Calculated properties

AM05 gives a neutral S antisite on the Pb site (site 4 of 4) in Pb7SnS8 in P4/mmm (32 atoms per supercell) (remark: doubtful: the moment doesn't fit the electron count, so bands are partly filled on this k-mesh) a net spin moment of the cell of 1.734 μB and a largest spin moment on one atom of 0.649 μB.